{"formula": "orthorhombic Sb2Se3", "case": "Si substitutional on Sb (SiSb), Wyckoff 4c, CN = 5 (Se), d_avg = 2.84 Å", "xc": "DD-RSH-CAM", "remark": "a lower state may be missing; this method missed its lab check", "highest thermodynamically stable charge state [e]": 1}
{"formula": "AlAs", "case": "C substitutional on Al (CAl)", "xc": "HSE06", "remark": "this method missed its lab check on levels", "PL FWHM (300 K, hole capture, initial charge 0) [eV]": 0.27}
{"formula": "gaseous OsS", "case": "name: osmium monosulfide", "xc": "ωB97M-V without VV10//ωB97X-D3(BJ)", "remark": "not checked against measurements", "static isotropic electronic polarizability α_iso [Å3]": 10.4}
{"formula": "(Sc, Li) co-doped anatase TiO2 (2 Sc_Ti + 2 Li_i in 8 f.u.)", "case": "most stable configuration found, cell and ions fully relaxed, P-1 symmetry, ideal anatase axes (a ≤ b)", "xc": "PBEsol", "remark": "the same calculation in r2SCAN+rVV10 missed its lab check; functionals give different space groups", "frequency of the a-polarised soft phonon [cm^-1]": 80, "soft-mode frequency along the b axis [cm^-1]": 116, "wavenumber of the soft transverse optical phonon polarised along c [cm^-1]": 148, "a-axis soft-mode contribution normalized to the a-axis ionic dielectric constant": 0.14, "b-axis soft-mode contribution normalized to the b-axis ionic dielectric constant": 0.61, "fractional soft-mode contribution to ε_ion along c": 0.13}
{"formula": "bare amorphous Al2O3", "case": "reaction MoOCl4 → MoOCl3* + Cl*, 1.11 nm² cell", "xc": "rev-vdW-DF2//r2SCAN+rVV10", "remark": "not checked against measurements; one patch of a glass that a learned potential made", "ΔEr for forming the adsorbed products from the non-interacting reactants, with the surface annealed [eV]": -2.83}
{"formula": "trigonal Ta2N", "sg": "P-31m", "case": "F hopping between interstitial positions, at the top of the highest barrier on the 3D diffusion pathway, 4 Ta and 3 N neighboring F", "xc": "r2SCAN", "minimum F-Ta distance [Å]": 2.05, "minimum F-N distance [Å]": 2.23, "distance between the F atom and the closest Ta site of the perfect lattice [Å]": 1.70, "fluorine hopping distance [Å]": 2.50}
{"formula": "Si site occupied by Al in a stack of amorphous SiO2 between two Mo(110) contacts with an extra 1.8 O per nm²", "case": "within the amorphous SiO2 layer, d = 3.2 Å from the electrode's outermost plane, interface 1, 4 O neighbours, 8.9×10¹³ cm^-2", "xc": "PBEsol", "remark": "one site in one model", "electrons donated by the defect to the electrode (Bader)": -0.34, "net Bader charge of the Al atom [e]": 2.52}
{"formula": "Y-substituted polar orthorhombic ZrO2 with Y on 6.25% of cation sites and 1.56% of the O sites vacant to compensate it", "case": "ε_biax = -2%, (111) film, one Zr30Y2O63 SQS, monodomain, axes: 1 long, 3 along P (P = 0 in fluorite)", "xc": "LDA", "remark": "not checked against measurements", "elastic constant C11 [GPa]": 411, "elastic constant C22 [GPa]": 393, "elastic constant C33 [GPa]": 373, "elastic constant C23 [GPa]": 140, "elastic constant C13 [GPa]": 157, "elastic constant C12 [GPa]": 192}
{"formula": "polar orthorhombic (Pca21) ZrO2 with Sc on 6.25% of the cation sites and compensating vacancies on 1.56% of the O sites", "case": "clamped to the polar phase's (111) plane at +1% biaxial strain, in its own lowest orientation, one quasi-random Zr30Sc2O63 cell", "xc": "PBEsol", "remark": "not checked against measurements", "pseudocubic short-axis length [Å]": 5.064, "intermediate pseudo-cubic cell parameter [Å]": 5.103, "longest pseudocubic lattice constant [Å]": 5.266}
{"formula": "solution-phase [Ir(NH3)4(H2O)2]⁴⁺ in H2O", "case": "six-coordinate octahedral, total spin 1/2", "xc": "B3LYP-D4/C-PCM with no outer waters", "maximum harmonic frequency ω_max [cm^-1]": 3724}
{"formula": "monoclinic HfZrO4", "sg": "Pc", "case": "F substitutional on O next to a W substitutional on Hf (FO–WHf), ordered alloy, ground-state structure in each charge state", "xc": "HSE06", "remark": "the supercell may bias an open shell's anisotropy; not checked against measurements", "lowest eigenvalue of the elastic dipole tensor in charge state +1, with the Fermi level at the VBM (positive for lattice expansion) [eV]": -6.7, "elastic dipole P_mid (intermediate eigenvalue, positive for outward expansion of the crystal), charge +1, EF = VBM [eV]": -1.8, "P1 in the +1 charge state for EF = Ev (elastic dipole principal values ordered P1 ≥ P2 ≥ P3, positive for dilatation of the crystal) [eV]": 0.3}
{"formula": "monoclinic HfO2", "sg": "P21/c", "case": "Re substitutional on Hf (ReHf), total spin moment of 1 μB in the +2 charge state and 2 μB in the +1 charge state", "xc": "DD-r2SCAN", "remark": "the host also self-traps holes; such values missed their lab check", "vertical PL energy, valence band hole captured by the defect at q = +1 [eV]": 1.13, "E_abs for hole photoemission to the valence band from q = +2 (vertical) [eV]": 3.15}
{"formula": "amorphous 5:1:6 indium-gallium-zinc oxide", "case": "Ga atom (bonded to 4 O at 1.82 to 1.92 Å), sample 2, generated by quenching, no defect introduced", "xc": "r2SCAN", "remark": "such values missed their lab check; a learned potential made the glass", "NQCC C_Q for Ga-71 [MHz]": -16.0, "η (EFG)": 0.63}
{"formula": "splitting of Al(C2H5)3* into Al(C2H5)2* and C2H5* on the aluminum-terminated (001) face of theta-CuAl2 already bearing 2.2 acetylacetonate groups per square nanometer", "case": "1.83 nm² cell, acac: acetylacetonate", "xc": "RPBE//rev-vdW-DF2", "remark": "the layer has a lower arrangement that the search missed; the surface itself rearranges; the layer rearranges into a higher form than its reference, and a lower one may exist; only an estimate, as no saddle converged", "energy of the activated complex relative to the reactant in the gas phase [eV]": 2.15}
{"formula": "(In, Li) co-doped anatase TiO2 (1 In_Ti + 1 Li_i in 8 f.u.)", "case": "most stable configuration found, fully relaxed cell, Cm symmetry, parent anatase axes a ≤ b", "xc": "r2SCAN+rVV10", "remark": "not checked against measurements; includes local shifts around the defects", "average polar displacement of Ti along a [Å]": 0.013, "average b-axis polar displacement of titanium atoms [Å]": 0.000, "average Ti polar off-centering along c [Å]": 0.010}
{"formula": "H(ads) on Rh(111) precovered with C5H5 at 1.9 groups/nm²", "case": "1.57 nm² surface supercell", "xc": "r2SCAN+rVV10//rev-vdW-DF2", "remark": "the same calculation in rev-vdW-DF2 missed its lab check on clean surfaces; the slab's lower magnetic state isn't used; the clean surface's cell may differ in width", "change in adsorbate binding energy from the clean surface (positive = weakened, negative = strengthened) [eV]": 0.02}